Compound & System & Method & Remark & Result \\
\hline
Si dangling bond (backed by three Si) with added OH near the interface of SiO2 on Si0.75Ge0.25(001) strained to Si & d_int = 0.8 Å (in Si0.75Ge0.25, from interface #2) & r2SCAN meta-GGA & one site in one model; the site was built around H, so may be tight; a lower structure may be missing; its depth differs with its charge; not checked against measurements & binding energy (positive if bound) relative to a free OH radical (charge 0 before and after) 4.54 eV; binding energy (positive if bound) relative to a free OH radical (Fermi level at the VBM of Si0.75Ge0.25) 4.54 eV; binding energy (positive if bound) relative to a free OH radical (Fermi level at mid-gap of Si0.75Ge0.25) 4.54 eV; binding energy (positive if bound) relative to a free OH radical (Fermi level at the CBM of Si0.75Ge0.25) 4.41 eV \\
a Si dangling bond (backed by three O) with added OH near the interface of SiO2 on Si(001) (model 2) & 2.6 Å into the amorphous SiO2 from interface 1 & HSE06 hybrid DFT & one site in one model; its depth differs with its charge; the site was built around H, so may be tight; a lower structure may be missing; not checked against measurements & binding energy (positive if bound) relative to a free OH radical (Fermi level at the VBM of Si) 5.89 eV \\
near-interface C dangling bond (3 × Si back bonds) with OH added, SiO2 on polar 4H-SiC faces & 0.9 Å from the SiO2/4H-SiC(000-1) C-face interface (interface 2), on the 4H-SiC side & HSE06 hybrid DFT & one site in one model; the site was built around H, so may be tight; a lower structure may be missing; its depth differs with its charge; not checked against measurements & binding energy (positive if bound) relative to a free OH radical (charge 0 before and after) 2.67 eV; binding energy (positive if bound) relative to a free OH radical (Fermi level at the VBM of 4H-SiC) 2.67 eV; binding energy (positive if bound) relative to a free OH radical (Fermi level at mid-gap of 4H-SiC) 2.67 eV; binding energy (positive if bound) relative to a free OH radical (Fermi level at the CBM of 4H-SiC) 1.39 eV \\
Ge dangling bond backed by Ge_2O, with added OH, in the interface region of Al2O3 on a Ge(001) substrate & 0.2 Å from the bottom Al2O3/Ge(001) interface (interface 2), on the Ge side & HISS & one site in one model; the site was built around H, so may be tight; a lower structure may be missing; the passivant also bonds to other atoms; not checked against measurements & binding energy (positive if bound) relative to a free OH radical (charge 0 before and after) 3.50 eV; binding energy (positive if bound) relative to a free OH radical (Fermi level at the VBM of Ge) 3.00 eV; binding energy (positive if bound) relative to a free OH radical (Fermi level at mid-gap of Ge) 3.47 eV; binding energy (positive if bound) relative to a free OH radical (Fermi level at the CBM of Ge) 3.01 eV \\